First-principles data

At the r2SCAN level, the point defect Pd$_\text{Al}$ in fluorite-type PtAl$_{2}$ in #225 (substitution level 1/16) shows a lattice constant a of 5.908 Å, an average bond length at the dopant site (4 nearest neighbors) of 2.619 Å and a relative change in mean atomic volume of 0.193 %.
At the r2SCAN level, K substituting for La in Mg9LaY2 in R-3m (1 in 4) shows a lattice constant a of 6.092 Å, a lattice parameter c of 29.63 Å, an average bond length at the dopant site (20 nearest neighbors) of 3.898 Å and a relative change in mean atomic volume of 1.108 %.
According to r2SCAN, the point defect Ni$_\text{Au}$ (next to 7 In and 1 Sb) in Au$_{3}$In$_{4}$Sb$_{2}$ in #156 (substitution level 1/12) has a lattice constant a of 4.645 Å, a lattice parameter c of 11.71 Å, an average bond length at the dopant site (8 nearest neighbors) of 2.699 Å and a relative change in mean atomic volume of -1.529 %.
At the HSE06 level, the point defect Na$_\text{Ag}$ in AgAlS$_{2}$ in #156 (25% Na doping) shows a lattice constant a of 3.532 Å, a lattice parameter c of 6.903 Å, an average bond length at the dopant site (4 nearest neighbors) of 2.697 Å and a relative change in mean atomic volume of 1.391 %.
At the PBEsol level, a (100)-cut slab of BaMgAu$_{2}$Zn (roughly 9 angstroms thick) shows a lattice constant a of 4.333 Å, a unit-cell edge length b of 12.31 Å, a mean nearest-neighbour (NN) spacing of 2.787 Å and a distance between the outermost atomic planes of 6.577 Å.
According to r2SCAN, VO$_{2}$ in #63 has a lattice constant a of 5.565 Å, a unit-cell edge length b of 8.222 Å, a lattice parameter c of 6.162 Å, a ρ of 3.908 g/cm3, a mean nearest-neighbour (NN) spacing of 1.753 Å and a separation of the closest pair of atoms of 1.670 Å. Measurements on VO2 (P21/c) find a density of 4.65 g/cm³ (specific gravity).
According to r2SCAN, In$_{11}$SnSe$_{12}$ in #8 has a lattice constant a of 11.03 Å, a unit-cell edge length b of 8.279 Å and a lattice parameter c of 14.87 Å.
According to PBEsol, the point defect Hf$_\text{Ti}$ (5-fold site) in Ti$_{2}$Ge in #129 (substitution level 1/16) has a lattice constant a of 3.666 Å, a lattice parameter c of 7.147 Å, an average bond length at the dopant site (5 nearest neighbors) of 2.700 Å and a relative change in mean atomic volume of 1.241 %.
At the r²SCAN+D3(BJ) level, SbTeBr in #156 shows a lattice constant a of 4.183 Å, a lattice parameter c of 6.573 Å, a ρ of 5.490 g/cm3, a mean nearest-neighbour (NN) spacing of 2.987 Å and an average layer spacing d$_{avg}$ of 6.573 Å.
According to r2SCAN, Cd substituting for Au in AuAg in P-6m2 (5.56% Cd) (remark: doubtful: differences from other cells or methods may come from unequal k-meshes, smearings or other settings) has a lattice constant a of 2.907 Å, a lattice parameter c of 4.794 Å and a relative change in mean atomic volume of 0.756 %.
According to r2SCAN, the point defect P$_\text{S}$ in CdHgC$_{4}$N$_{4}$S$_{4}$ in #82 (8.33% P doping) has a lattice constant a of 11.64 Å, a lattice parameter c of 4.256 Å, a mean shortest interatomic distance from the doping site of 1.732 Å and a relative change in mean atomic volume of 0.653 %.
According to HSE06, the point defect Te$_\text{I}$ (site 1 of 3) in CsBe$_{2}$I$_{5}$ in #5 (substitution level 1/20) has a lattice constant a of 12.18 Å, a unit-cell edge length b of 6.270 Å, a lattice parameter c of 8.535 Å, an average bond length at the dopant site (2 nearest neighbors) of 2.415 Å and a relative change in mean atomic volume of 0.603 %.
According to r2SCAN, the point defect La$_\text{Y}$ in Y$_{2}$CuAs$_{2}$ in #194 (substitution level 1/12) has a lattice constant a of 4.115 Å, a lattice parameter c of 14.51 Å, an average bond length at the dopant site (9 nearest neighbors) of 3.094 Å and a relative change in mean atomic volume of 1.417 %.
At the r2SCAN level, the point defect Pb$_\text{Al}$ (4-fold site) in theta-Al$_{2}$O$_{3}$ (substitution level 1/16) shows a lattice constant a of 11.95 Å, a unit-cell edge length b of 2.950 Å, a lattice parameter c of 5.716 Å, an average bond length at the dopant site (4 nearest neighbors) of 2.119 Å and a relative change in mean atomic volume of 4.278 %.
According to r2SCAN, the point defect In$_\text{Ag}$ in AgCu$_{8}$ in #139 (substitution level 1/5) has a lattice constant a of 2.630 Å, a lattice parameter c of 31.78 Å, an average bond length at the dopant site (12 nearest neighbors) of 2.736 Å and a relative change in mean atomic volume of 0.710 %.
At the r2SCAN level, Zr$_{8}$N$_{3}$O$_{2}$ in #12 shows a lattice constant a of 10.49 Å, a unit-cell edge length b of 6.533 Å and a lattice parameter c of 5.625 Å.
According to r2SCAN, Sc2HfP2 in P4/mbm has a lattice constant a of 6.998 Å, a lattice parameter c of 3.639 Å, a ρ of 6.155 g/cm3, a mean nearest-neighbour (NN) spacing of 2.652 Å and a separation of the closest pair of atoms of 2.647 Å.
According to HSE06, the point defect Sn$_\text{Ga}$ in AuGaS$_{2}$ in #9 (substitution level 1/8) has a lattice constant a of 8.666 Å, a unit-cell edge length b of 8.805 Å, a lattice parameter c of 6.480 Å, an average bond length at the dopant site (4 nearest neighbors) of 2.611 Å and a relative change in mean atomic volume of 3.216 %.
According to HSE06, CsK$_{2}$At$_{3}$ in #164 has a lattice constant a of 5.325 Å, a lattice parameter c of 13.12 Å, a ρ of 4.335 g/cm3, a mean nearest-neighbour (NN) spacing of 3.734 Å and a separation of the closest pair of atoms of 3.692 Å.
According to r2SCAN, the point defect Nb$_\text{Ti}$ in TiTaW$_{2}$Mo$_{4}$ in #166 (16.7% Nb doping) has a lattice constant a of 4.485 Å, a lattice parameter c of 43.94 Å, an average bond length at the dopant site (8 nearest neighbors) of 2.745 Å and a relative change in mean atomic volume of 0.290 %.
At the r2SCAN level, Fe substituting for Ga in In3GaAs3Sb in P1 (1 in 4) shows a lattice constant a of 4.311 Å, a unit-cell edge length b of 7.483 Å, a lattice parameter c of 7.494 Å, an average bond length at the dopant site (4 nearest neighbors) of 2.522 Å and a relative change in mean atomic volume of -0.464 %.
At the r2SCAN level, the point defect S$_\text{O}$ (site 1 of 2) in K$_{2}$Zn$_{3}$O$_{4}$ in #15 (substitution level 1/16) shows a lattice constant a of 15.18 Å, a unit-cell edge length b of 6.408 Å, a lattice parameter c of 5.740 Å, an average bond length at the dopant site (3 nearest neighbors) of 2.337 Å and a relative change in mean atomic volume of 4.429 %.
At the r2SCAN level, Au substituting for Ta (6-fold site) in Ta4AlC3 in P63/mmc (12.5% Au) shows a lattice constant a of 3.140 Å, a lattice parameter c of 24.92 Å, an average bond length at the dopant site (6 nearest neighbors) of 2.597 Å and a relative change in mean atomic volume of 4.303 %.
At the r2SCAN level, the point defect Cl$_\text{Te}$ (site 3 of 6) in CdHg$_{3}$Zn$_{2}$Te$_{6}$ in #6 (substitution level 1/12) shows a lattice constant a of 7.971 Å, a unit-cell edge length b of 4.525 Å, a lattice parameter c of 11.19 Å, an average bond length at the dopant site (4 nearest neighbors) of 3.134 Å and a relative change in mean atomic volume of 1.964 %.